Crystal & Space group & Case & Functional & Remark & Result \\
\hline
pseudomorphic V film on fcc Co(111) & - & 2 ML coverage & r2SCAN+rVV10 & - & work function Φ 5.59 eV; shortest bond from the contact layer to a substrate Co atom 2.59 Å; Bader charge q per atom, first atomic layer 0.26 e; surface-layer spin moment per atom, magnitude, from Hirshfeld analysis 0.13 Bohr magnetons; top-layer d-band center, ε$_d$ − E$_F$ 0.71 eV \\
bare bixbyite In2O3(111) & - & reaction In(dmae)3* + 3 H* (on O) → In vacancy holding 3 H + In(dmae)3(g) (dmae = 2-dimethylaminoethoxide) at a top In atom (originally bonded to 5 O), 1.78 nm² cell & ωB97M-V//r2SCAN+rVV10 & not checked against measurements; a state may be metastable; crowded by its periodic images; the last uptake includes an O atom's return to its site & energy cost of releasing the etch product from the surface into the gas phase 4.12 eV \\
WI(ads) on W(110) & - & - & RPBE//rev-vdW-DF2 & the same calculation in rev-vdW-DF2 missed its lab check; a pose with a barely broken bond is lower; some starts fell apart, so it may be short-lived & E$_f$ [reference phases: W(s), HI(g), H$_2$(g)] -0.60 eV \\
crystalline Rh(acac)3 & - & hypothetical molecular crystal built by substitution into the Cr analogue's structure, P21/c, 4 f.u. per primitive cell & rev-vdW-DF2 & - & mass density 1.663 g/cc; lattice parameter (unique axis) 7.379 Å; lowest zone-centre optical phonon wavenumber 14 1/cm \\
amorphous SiO$_2$ with 4.1×10¹⁴ OH/cm² & - & reaction O-H* + Zr(NMe2)4 → O-Zr(NMe2)3* + HNMe2 (Zr(NMe2)4 = tetrakis(dimethylamido)zirconium) at a full inhibitor layer of acetic acid (bound by AcOH + OH* → C2H3O2* + H2O; 3.4 per nm²), 1.45 nm² surface unit cell, gas-phase pressure of 10 Pa & transition-state theory on HSE06-D3(BJ)//r2SCAN+rVV10 & not checked against measurements; from a constrained structure, not a true saddle; one patch of a glass that a learned potential made; the slab has a lower form; with estimated vibrations & log10 of the surface reaction rate constant relative to the adsorbed state, k in s⁻¹, T = 250 °C 1.3 \\
the reaction Al(N(CH3)2)2(Cp)* → Al(N(CH3)2)2* + (Cp)* on Al-terminated Al3Ti(110) & - & - & harmonic transition-state theory on optB88-vdW//rev-vdW-DF2 & the same calculation in rev-vdW-DF2 missed its lab check on barriers; the barrier may be too low, as DFT didn't follow the whole path & 200 °C forward rate constant, log10(k/s⁻¹) 8.0; 300 °C forward rate constant, log10(k/s⁻¹) 8.9; 400 °C forward rate constant, log10(k/s⁻¹) 9.5; log10 of the reverse reaction rate per site in s⁻¹ at unit coverages and 300 °C 5.4; common logarithm of the reaction probability per molecule striking the surface from the gas at 300 °C 0.0 \\
amorphous In-Zn-O with In:Zn = 1:1 & - & O atom (bonded to 3 In and 1 Zn; 1.60 Å from the defect) at interstitial H (charge -1; as a hydroxyl; nearest metals Zn at 2.4 Å, Zn at 2.5 Å, In at 2.5 Å, In at 2.6 Å and In at 2.7 Å) & LAK on r2SCAN geometries & such values missed their lab check; a learned potential made the glass; it may ionize in a larger cell; metals trap two of the electrons, and in HSE06 such forms are almost never as stable as charge +1; includes a lasting rearrangement of the glass & ¹⁷O quadrupole coupling constant (C_Q) 1.31 MHz \\
CoSi2 & Fm-3m & cleavage on the (111) plane, fluorite-type structure, cut between atomic planes 1.53 Å apart, with Si outermost on both sides & r2SCAN & not checked against measurements & relaxed W$_{sep}$ (1×1 cell, total for the two surfaces) 3.35 J m⁻²; unrelaxed work of separation (both surfaces combined) 3.46 J m⁻²; critical cleavage stress σ$_c$ for rigid separation 31.5 GPa; critical opening δ$_c$ at peak cohesive stress 0.45 Å; unrelaxed work of separation per bond broken 0.53 eV \\
SiO$_2$ glass with six Si atoms per OH group (represented by Si$_{36}$O$_{75}$H$_6$) & - & one H2O molecule, at one supercell's bottleneck, ringed by 7 Si and 7 O atoms and centred 1.8 Å from the nearest atom of the empty host, with a closest H–O contact of 1.76 Å & rev-vdW-DF2 on r2SCAN+rVV10 geometries & not checked against measurements; the glass is a bond-switching model; a lower path may be missing & permeation barrier (highest point on the lowest-barrier path through the glass, relative to the free gas) 0.61 eV; diffusion barrier (highest point on the lowest-barrier path through the glass, relative to the lowest-energy site) 1.28 eV \\
Gd-substituted m-phase HfO$_2$ (P21/c) with a Gd cation fraction of 6.25% and a compensating O-vacancy fraction of 1.56% & - & lattice-matched to the polar phase's (001) plane under -3% biaxial strain, own minimum-energy orientation, cation disorder from a single Hf$_{30}$Gd$_2$O$_{63}$ SQS & PBEsol & not checked against measurements & tr(ε^S)/3 (static, relative) 17.1; static permittivity normal to the film at fixed strain, with its long axis along the film's normal and its twofold axis in the film's plane 15.1; average high-frequency dielectric constant ε$_∞$ 4.94; smallest principal component of the clamped static dielectric tensor 14.7; intermediate principal component of the static permittivity tensor (clamped) 17.8; maximum principal static dielectric constant, strain-clamped 18.8 \\
ruthenium interstitial in amorphous Ta$_2$O$_5$ & - & +2 charge state, Fermi level at the middle of the gap, averaged over supercells using the most stable site in each & r2SCAN & not checked against measurements; a learned potential made the glass & E$_{sol}$ (ref. bulk Ru) 1.13 eV; E$_{sol}$ (ref. free Ru atom) -5.15 eV \\
H$_2$O adsorbed on a bare Cu$_2$O(111) slab & - & associative (non-dissociative) adsorption at 0.81 nm⁻² & r2SCAN+rVV10 & - & adsorption energy, negative when adsorption is favourable -1.04 eV \\
aniline adsorbed on Si(100)-(2×1), with one Cl on each dimer atom & - & associative (non-dissociative) adsorption at 0.85 nm⁻² & r2SCAN+rVV10 & - & min. nonbonded d(C···Cl), C in adsorbate, Cl in surface 3.35 Å \\
pristine m-HfO$_2$(001) & - & ordered monolayer of the thiol C10H5F17S (R-SH → RS* + H*, R = 1H,1H,2H,2H-perfluorodecyl, H* on a surface anion), packing density 3.79 molecules/nm², 1 per supercell & rev-vdW-DF2 & this kind of calculation missed its lab check; such changes were mostly too negative & ΔWF upon coating (vacuum-level offset, band bending not included) 0.35 eV \\
dissociative attachment of a free electron to YCl$_3$(AsH$_3$) (gas phase, products YCl$_2$(AsH$_3$)⁻ and Cl) & - & - & B2GP-PLYP-D3(BJ)//ωB97X-D3(BJ) & not checked against measurements; a ground state's spin is unsure & E$_{th}$ (thermochemical, 0 K) 4.50 eV \\
amorphous InGaZnO4 of low density (5.24 g/cm³) & - & Ga atom (neighbours O at 1.82, 1.84, 1.87 and 1.89 Å; nearest metal Ga at 3.14 Å; 4.43 Å from the defect) at an O vacancy (charge +1; the missing O was bonded to 1 In, 1 Ga and 1 Zn; nearest metals Ga at 1.6 Å, Zn at 2.4 Å, In at 3.3 Å, Zn at 3.3 Å and Zn at 3.4 Å) & LAK on r2SCAN geometries & a learned potential made the glass; this form is never the stable one in HSE06 & site-projected s spin magnetisation (PAW sphere) 0.004 electrons; l = 1 projected spin population in the atom's PAW augmentation sphere 0.004 electrons; d component of the site-projected spin magnetisation (PAW sphere) 0.001 electrons \\
gas-phase dissociation MnMe(CO)2 → Mn(CO)2 + CH3 & - & - & ωB97M-V//ωB97X-D3(BJ) & not checked against measurements & BDE(0 K) 2.45 eV \\
one Cu adatom on 0.25 ML Cl/Rh(111) & - & - & RPBE & not checked against measurements; the adatom is metastable, as it's lower once it enters or rearranges the surface; it may sink or react before it hops; the added element's arrangement is assumed & lowest hopping diffusion barrier 0.492 eV \\
ordered Hf$_{0.5}$Zr$_{0.5}$O$_2$ & Pc & O–H complex ($\mathrm{O_{i}}$–$\mathrm{H_{i}}$), atomically ordered alloy, global-minimum geometry for each charge state q & HSE06 & not checked against measurements & ε(+1/-1) − E$_{VBM}$ at ΔV/V = -1.5% (hydrostatic) 2.000 eV; ε(+1/-1) − E$_{VBM}$ at ΔV/V = +1.5% (hydrostatic) 1.984 eV; (+1/-1) charge transition level above the VBM at -2% biaxial strain in the (001) plane 1.983 eV; (+1/-1) charge transition level above the VBM at +2% biaxial strain in the (001) plane 1.959 eV; defect level E(+1/-1) − E$_v$, uniaxially stressed along [100] to -1% strain 1.973 eV; defect level E(+1/-1) − E$_v$, uniaxially stressed along [100] to +1% strain 1.998 eV \\
Nb$_2$B$_3$ & Cmcm & - & HSE06 & not checked against measurements & ballistic conductance per unit area across the (001) plane 0.797 ×10¹⁵ S/m²; ballistic conductance per unit area across the (100) plane 0.707 ×10¹⁵ S/m²; ballistic conductance per unit area across the (010) plane 0.549 ×10¹⁵ S/m²; ballistic conductance per unit area across the (110) plane 0.704 ×10¹⁵ S/m²; ballistic conductance per unit area across the (101) plane 0.726 ×10¹⁵ S/m²; ballistic conductance per unit area across the (011) plane 0.794 ×10¹⁵ S/m² \\
two H at a single O vacancy site in amorphous Ga Zn oxide with Ga and Zn in the atomic ratio 5:1 & - & E$_F$ = E$_{CBM}$, μ referenced to ½O$_2$ and ½H$_2$ & HSE06 (relaxed in HSE06) & a learned potential made the glass; not checked against measurements & formation energy standard deviation among defect sites, charge +2 0.59 eV; formation energy standard deviation among defect sites, charge 0 0.63 eV \\
a-Si$_3$N$_4$ (4.3 F nm⁻², 4.3 NH nm⁻²) & - & etch step (*N)2SiF2 + FNO(g) → (*N)SiF3 + *N(NO) (FNO breaking the Si-N back bond; once the site has reacted with 1 HF), cleavage of the 1.72 Å bond of the Si initially coordinated by F at 1.58 and 1.58 Å and N at 1.72 and 1.74 Å, cell area 1.16 nm² & HSE06-D3(BJ)//r2SCAN+rVV10 & not checked against measurements; one patch of a glass that a learned potential made; one site of one small amorphous model; the surface is metastable, as it has a lower form & adsorption energy of the pre-reaction complex (negative if exothermic) -0.36 eV; ΔE$_r$ for the best of the sites examined (separated reactants to product) -1.61 eV \\
bare (0001)-oriented cobalt surface & - & ordered monolayer of the phosphonic acid C8H19O3P (R-PO(OH)2 → RPO3H* + ½ H2, R = octyl), packing density 4.76 molecules/nm², 1 per supercell & rev-vdW-DF2 & this kind of calculation missed its lab check; such changes were mostly too negative & ΔWF upon coating -1.71 eV \\
tetragonal (P42/nmc) phase of HfO$_2$ doped with Sm on 12.5% of cation sites, with 3.12% of the O sites vacant for charge compensation & - & cell and ions relaxed to zero stress, single Hf$_{28}$Sm$_4$O$_{62}$ SQS cell & LDA & not checked against measurements; the tetragonal cell is distorted, and is tetragonal only on average; nearer to cubic than to tetragonal & minimum pseudocubic lattice parameter 5.067 Å; intermediate pseudocubic lattice parameter 5.081 Å; longest pseudocubic lattice parameter 5.082 Å \\
amorphous InGaZnO_x (In/Ga/Zn molar ratio 1/1/2) & - & O atom (neighbours Ga at 1.85 Å (which has 4 O), Zn at 1.98 Å (3 O), Zn at 2.01 Å (4 O), Zn at 2.29 Å (4 O); 2.66 Å from the defect) at an O vacancy holding one H (charge -1; as H on metal; the missing O was bonded to 1 In and 2 Zn; nearest metals Zn at 1.6 Å, Zn at 1.9 Å, In at 2.0 Å, Zn at 3.0 Å and Zn at 3.1 Å) & LAK on r2SCAN geometries & such values missed their lab check; a learned potential made the glass; it may ionize in a larger cell; metals trap two of the electrons, and in HSE06 such forms are almost never as stable as charge +1 & ¹⁷O quadrupole coupling constant (C_Q) -3.42 MHz; η (EFG) 0.64 \\
Si2N2O & Cmc21 & B on Si's site, in its lowest form at each charge & HSE06 & the supercell may bias an open shell's anisotropy; not checked against measurements & ΔE^f (q = 0, hydrostatic, ΔV/V$_0$ = -1.5%) -117 meV; ΔE^f (q = 0, hydrostatic, ΔV/V$_0$ = +1.5%) 123 meV; formation energy at -2% (001) biaxial strain relative to the unstrained crystal, q = 0 -275 meV; formation energy at +2% (001) biaxial strain relative to the unstrained crystal, q = 0 310 meV; ΔE^f (q = 0, σ ∥ [100], ε = -1%) -61 meV; ΔE^f (q = 0, σ ∥ [100], ε = +1%) 58 meV \\
CrB-type HfAl & Cmcm & - & r2SCAN & not checked against measurements & dimensionless electron–phonon coupling λ$_{el}$-ph 0.439; transport electron-phonon coupling constant λ$_{tr}$ along a 0.576; λ$_{tr}$ along the b axis 0.465; transport EPC constant λ$_{tr}$ (c axis) 0.458; Allen-Dynes logarithmic average phonon frequency 13.4 meV \\
clean surface of amorphous Al$_2$O$_3$ & - & reaction Al* + 3 Hhfac(g) → Al vacancy holding 3 H + Al(hfac)3(g) at a top Al atom (originally bonded to 3 O), 1.11 nm² surface cell & HSE06-D3(BJ)//r2SCAN+rVV10 & r2SCAN+rVV10 missed its lab check on which materials etch; one patch of a glass that a learned potential made & energy change of the overall reaction per etched atom -3.92 eV \\
amorphous In-Zn oxide (In:Zn = 2:1) & - & O atom (bonded to 2 In and 2 Zn; 3.15 Å from the defect) at interstitial H (charge +1; as a hydroxyl; nearest metals Zn at 2.3 Å, In at 2.6 Å, In at 2.7 Å, In at 2.8 Å and In at 2.8 Å) & r2SCAN & such values missed their lab check; a learned potential made the glass & ¹⁷O quadrupole coupling constant (C_Q) 1.46 MHz; η (EFG) 0.79 \\
otherwise H-covered 4H-SiC(11-20) & - & reaction SiH2Cl2(g) → SiH2Cl* + Cl* (dissociative adsorption; SiH2Cl goes to the C atom and Cl to the Si atom) at two bonded surface atoms (bare Si and bare C), 1.07 nm² surface cell & r2SCAN+rVV10 & not checked against measurements & precursor-state adsorption energy before reaction (negative = bound) -0.50 eV; energy of the product relative to the separated reactants -2.43 eV \\
transition state for H diffusion into Mo(110) & - & 14.3 H/nm² (8/cell), weakest-bound adatom, surface ↔ subsurface (≤ 2.15 Å deep), most stable site of each, rest on the surface & rev-vdW-DF2 & rough, as the saddle is mainly a motion of other atoms; the saddle leads to a state with another adatom moved & H local-mode frequency, lower of two normal to the migration path, host frozen 1022 1/cm; H vib. freq. (fixed host, higher of 2 modes ⊥ to path) 1834 1/cm \\
aqueous conversion of [OsO4(OH)2]²⁻ (distorted octahedral, singlet) to [OsO5]²⁻ (trigonal bipyramidal, singlet) & - & equation balanced using liquid H2O & LC-ωPBE-D3(BJ)/SMD//B3LYP-D4 with no outer waters & not checked against measurements & ΔG° at 25 °C -2.1 kJ mol⁻¹ \\